3C-carborundum, germanium atom occupying a carbon lattice site, charge state q = 0 by hybrid DFT (HSE06) -> shortest Ge–Si distance around Ge (×4) 2.16 Å, Ge–Si bond-stretching stiffness for each of the 4 Si atoms closest to Ge 17.9 eV/Å²